Within r²SCAN, MgGaAl<sub>3</sub> [P2<sub>1</sub>/m] is found to have a ħω_p of 6.88 eV, an RMS Fermi velocity of 9.79 ×10⁵ m/s, a ρ·λ of 10.7 ×10⁻¹⁶ Ω m², a lowest free-carrier plasma energy of 5.82 eV, a largest principal value of ω<sub>p</sub> of 7.67 eV and a product of resistivity and electron mean free path along the most favourable axis of 8.98 ×10⁻¹⁶ Ω m².
C<sub>12</sub>H<sub>18</sub>N<sub>2</sub>O<sub>2</sub> [P2<sub>1</sub>/c] was studied in r²SCAN+rVV10 shifted to the HSE06 gap, where its static refractive index n(0) equals 1.68, its ε<sub>inf</sub> equals 2.82, its index of refraction n for 589 nm light equals 1.70, its long-wavelength birefringence equals 0.160, its birefringence value (Δn) at λ = 589 nm equals 0.174 and its reciprocal dispersive power equals 53.
Within r²SCAN+SOC, Ba2SrBi6Ta6O27 [Immm] is found to have a spin-orbit-induced spin splitting in the valence band of 0.00 meV, a VB spin-splitting coefficient α of 0.00 eV Å, an energy separation of the spin-split conduction bands of 0.00 meV and a SOC-induced spin-splitting parameter α (conduction band) of 0.00 eV Å.
SrCrCuAs2 [I-4m2] was studied in r²SCAN, where its average Bader volume of Sr equals 19.7 Å^3, its average Bader volume of Cr equals 12.9 Å^3, its average Bader volume of Cu equals 14.4 Å^3 and its average Bader volume of As equals 27.8 Å^3.
C<sub>11</sub>H<sub>12</sub>N<sub>2</sub>O<sub>3</sub>S [P-1] was studied in r²SCAN+rVV10, where its average Bader volume of C equals 8.5 Å^3, its average Bader volume of H equals 5.6 Å^3, its average Bader volume of O equals 15.4 Å^3, its average Bader volume of N equals 16.1 Å^3 and its average Bader volume of S equals 23.7 Å^3.
KV(HPO<sub>3</sub>)<sub>2</sub> [Cmc2<sub>1</sub>] was studied in r²SCAN+U, where its m<sub>e</sub>* along a equals 1.4 m₀.
Within r²SCAN, Ba3CaAu [Pm-3m] is found to have a K<sub>0</sub> of 17 GPa.
GdRuO<sub>4</sub> [P-1] was studied in r²SCAN, where its average partial charge on gadolinium by Bader partitioning equals 2.21 e, its average partial charge on ruthenium by Bader partitioning equals 2.15 e and its average partial charge on oxygen by Bader partitioning equals -1.09 e.
Au<sub>2</sub>MnSn [P4/mmm] was studied in r²SCAN, where its electronic DOS at the Fermi energy equals 0.29 per eV per atom.
La<sub>2</sub>PtO<sub>4</sub> [Cmce] was studied in r²SCAN, where its elastic tensor component C<sub>44</sub> equals 80.9 GPa, its elastic tensor component C<sub>55</sub> equals 9.4 GPa and its elastic tensor component C<sub>66</sub> equals 4.1 GPa.
NaGdCr2O8 [I-4m2] was studied in r²SCAN shifted to the HSE06 gap, where its RI at 589 nm (polarization ⊥ c) equals 2.15 and its refractive index at 589 nm for light polarized along c equals 2.28.
Within r²SCAN, Ba<sub>6</sub>AgAu [R-3] is found to have a nearest-neighbour bond length d(Ba–Au) of 3.27 angstrom and a nearest-neighbour bond length d(Ba–Ag) of 3.35 angstrom.